Computed values

When hexagonal InN (space group #186) (wurtzite structure, in shear on (10-10) along [-12-10], other stresses relaxed) is calculated with HSE06 on r2SCAN geometries (remark: the same calculation in r2SCAN missed its lab check), the estimated ideal shear strength (ISS) at the peak strain from r2SCAN is 9.97 GPa.
When orthorhombic SnCu3 (space group #59) (D0a structure, axes b < c < a, in shear on (010) along [100], other stresses relaxed) is calculated with RPBE (remark: the same calculation in r2SCAN missed its lab check), the τ_ideal (true shear stress, first peak) is 4.43 GPa.
When TiB2 (space group P6/mmm) (AlB2-type structure, in shear on (0001) along [2-1-10], other stresses relaxed) is calculated with DFT-r2SCAN (remark: this method missed its lab check), the τ_ideal (true shear stress, first peak) is 46.6 GPa and the theoretical strength as a fraction of the shear modulus (τth/μ) is 0.175.
We ran DFT-r2SCAN on an ordered alloy with Be on 1 of 16 Ge sites in Ge (space group Fd-3m) (neutral Ge15Be cell of symmetry F-43m, in shear on (111) along [11-2], other stresses relaxed) (remark: not checked against measurements; earlier instabilities weren't tested) and found that its τ_ideal (true shear stress, first peak) is 6.38 GPa, its shear strain (engineering) at peak stress is 35 % and its relative change in theoretical shear strength compared with the undoped material is 3.0 %.
We ran DFT-r2SCAN on cubic BeSe (space group #216) (in shear on (111) along [1-10], other stresses relaxed) (remark: this method missed its lab check) and found that its τ_ideal (true shear stress, first peak) is 10.5 GPa and its theoretical strength as a fraction of the shear modulus (τth/μ) is 0.223.
We ran DFT-PBEsol on cubic FeCo (space group #221) (in shear on (112) along [-1-11], other stresses relaxed) (remark: this method missed its lab check) and found that its τ_ideal (true shear stress, first peak) is 6.63 GPa and its theoretical strength as a fraction of the shear modulus (τth/μ) is 0.092.
When cubic GaAs (space group #216) (in shear on (111) along [1-10], other stresses relaxed) is calculated with DFT-r2SCAN (remark: this method missed its lab check), the τ_ideal (true shear stress, first peak) is 7.37 GPa and the theoretical strength as a fraction of the shear modulus (τth/μ) is 0.190.